Calculated properties

[GGA-PBEsol] RuNiCu4 (P4/mmm): theoretical energy gap = 0.0 eV
[optB88-vdW] BaTa2O6 (barium metatantalate) (Pbam): theoretical energy gap = 3.0 eV; vs measured: BaTa2O6 (orthorhombic): band gap 4.1 eV